Computed values

compound; symmetry; case; functional; volume per atom [Å³ per atom]
Nb2O2I3Br; P1; -; HSE06+D3(BJ); 24.7
tetragonal intermetallic YAl₂Ga₂; I4/mmm; -; DFT (PBEsol); 19.4
orthorhombic AlAsGaSb; Pmm2; -2.4% biaxial strain in the (001) plane; rSCAN; 25.2
orthorhombic scandium gallium aluminum nitride ScGaAlN₃; Imm2; at 7.5 GPa; PET-OMAD-S (machine-learned potential); 9.4
monoclinic indium tantalum selenide InTaSe₄; P2/c; -; vdW-DF3-opt1; 24.4
Mg2Zn3CdS2Se4; P1; -4.5% biaxial strain in the (100) plane; DFT (r2SCAN); 22.3
monoclinic BrClILi₃; Cc; -; DFT (r2SCAN); 25.8
monoclinic In₂Li₂S₃Se; C2; -; DFT (PBEsol); 23.2